Simulation summary

DD-r2SCANH run on Cd5ZnS6 in P31m, N substituting for S (site 1 of 3), 1 in 18 (remark: doubtful) finished: net magnetic moment of the simulation cell (spin only) = 1 μ_B, largest local spin magnetic moment μ_spin = 0.391 μ_B
HSE06 run on ordered GaAs₀.₈Sb₀.₂(100) in I4̄m2, tetragonal, 4.1 Å thick layer finished: γ_surf = 0.49 J m-2
OFR2 run on TaNbCAs in P-6m2 finished: density of electronic states g(E) within roughly 0.4 eV on either side of the Fermi level = 0.339 states/eV per atom
HISS run on Hf₆C₅ (hafnium carbide) in R3̄m, rhombohedral, point defect Zr_Hf (site 2 of 3), 1 of 18 replaced finished: density of electronic states g(E) within roughly 0.4 eV on either side of the Fermi level = 0.363 states/eV per atom
MEAM (force field) run on MnFe₄Ni₅ intermetallic in P4/m, tetragonal, (110) facet, 3.9 Å thick layer finished: γ_surf = 2.17 J m-2
r2SCAN+rVV10 run on Ti₂Co₃NiSi₄ (titanium cobalt nickel silicide) in C222, orthorhombic finished: formation energy = -0.58 eV per atom
optB86b-vdW run on Cd₃Zn₅S₅Se₃ in Pm, monoclinic, point defect Bi_Se (next to 3 Cd and 1 Zn), 1 of 6 replaced (remark: doubtful: it includes the strain energy of another functional's geometry) finished: substitutional energy = 2.51 eV
HSE06 run on ordered PtS₀.₇₅Se₁.₂₅, point defect V_S⁰ (site 2 of 3) in a sheet, simulation box of 36 atoms finished: computed widest band gap in the vicinity of the Fermi level = 0.976 eV, computed electronic gap between occupied and empty levels = 0.976 eV
r²SCAN run on Au₅Ag₄In₆ intermetallic in Cm, monoclinic, point defect Zn_In (site 1 of 6), 1 of 18 replaced finished: density of electronic states g(E) within roughly 0.4 eV on either side of the Fermi level = 0.342 states/eV per atom
GGA-PBEsol run on Nb₄AlC₂P in P6̄m2, hexagonal, point defect Si_Al, 1 of 4 replaced finished: substitutional energy = -0.10 eV
r²SCAN run on Sn₆GeO₈ in P6₃mc, hexagonal, point defect Geᵢ⁰, 30-atom cell, chemical potentials of the pure elements finished: defect formation energy = 2.88 eV
optB86b-vdW run on Sc₃SeS₂(001) in Immm, orthorhombic, 5.6 Å thick layer finished: vacuum work function = 3.14 eV